Calculated properties

Task: estimate the RPBE//rev-vdW-DF2 result for dissociation of adsorbed cyclo[CH(CH2CH3)CH2CH2CH2CH2] into cyclo[C(CH2CH3)CH2CH2CH2CH2]* and H* on Ir(100) (remark: the reactant is unbound in this method, so this means little).
Answer: activation energy from the adsorbed reactant 1.04 eV